{"formula": "zinc(II) selenide", "sg": "Cmc2_1, #36", "measured": "ZnSe (F-43m): shear modulus 28.5 GPa (polycrystal), Young's modulus 66 GPa (single crystal), Poisson's ratio 0.28 (polycrystal, CVD), longitudinal speed of sound 4.37 km/s, transverse speed of sound 2.46 km/s", "xc": "PET-OMAD-S (machine-learned potential)", "Hill-averaged shear modulus GH [GPa]": 29.01, "Young's modulus E in the Hill approximation [GPa]": 75.63, "highest Gamma-point phonon wavenumber of the calculated cell [cm⁻¹]": 215.7, "Poisson's ratio νH in the Hill approximation": 0.304, "polycrystalline longitudinal sound velocity [km s⁻¹]": 4.382, "speed of sound (shear waves, polycrystal) [km s⁻¹]": 2.327}